| Formula | System | Method | Remark | Result |
|---|---|---|---|---|
| otherwise H-covered Si(001)-2×1 with rebonded SB steps | reaction SiH2Cl2(g) → SiHCl2* + H* (dissociative adsorption) at the two atoms of the upper terrace's last dimer (bare Si and bare Si), 4.73 nm² cell | r²SCAN+rVV10 | not checked against measurements | adsorption energy before reaction (negative if bound) -0.32 eV; reaction energy (from the separated reactants to the product) -2.38 eV |
| (2×1)-reconstructed Si₀.₅Ge₀.₅(100) surface with each dimer atom terminated by one hydrogen atom | etch step (*Ge)(*GeH)(*Si)SiH + HCl(g) → (*Ge)(*GeH)SiHCl + *SiH (HCl breaking the Si-Si back bond), reacting Si initially bonded to H (1.49 Å), Si (2.36 Å), Ge (2.40 Å) and Ge (2.45 Å), breaking the 2.36 Å bond, cell area 1.22 nm² | rev-vdW-DF2//r²SCAN+rVV10 | not checked against measurements; one random arrangement of the alloy | adsorption energy before reaction (negative if bound) -0.18 eV; reaction energy (from the separated reactants to the product) -0.32 eV |
| hydroxylated α-cristobalite SiO₂(101) (single silanols, 4.9 OH/nm²) | reaction O-H* + SiHCl3 → O-SiCl3* + H2 (first ligand exchange), simulation cell of area 1.63 nm² | RPBE//r²SCAN+rVV10 | not checked against measurements | adsorption energy before reaction (negative if bound) 0.20 eV; reaction energy (from the separated reactants to the separated products) -0.69 eV; reaction energy (from the separated reactants to the adsorbed products, before desorption) -0.68 eV; desorption energy of the gaseous product -0.01 eV |
| β-Si₃N₄(0001) with surface group densities of 6.0 nm⁻² for NH₂ and 6.0 nm⁻² for NH | etch step (*N)2(*NH)Si(OCH3) + H2O(g) → (*N)2Si(OCH3)(OH)···*NH2 (H2O adding across the Si-N back bond (to *NH)), in-plane cell area of 1.50 nm² | r²SCAN+rVV10 | not checked against measurements | adsorption energy before reaction (negative if bound) -0.53 eV; reaction energy (from the separated reactants to the product) 0.82 eV |